Calculated properties

Crystal  Symmetry  Case  Functional  Quadrupole coupling eQVzz/h of ¹¹⁵In [MHz]  Field-gradient asymmetry η  Net spin on the atom (in its Voronoi cell) [electrons]
bixbyite In2O3  Ia-3  Ir on In's site, charge +3, spin 3/2, on the In site with 6 O at a mean 2.18 Å, about S6 symmetry, nucleus: In with 6 O at 2.12 to 2.29 Å, 6.11 Å from the atom with the most spin, mean of 6 alike  HSE06  183  0.53  0.000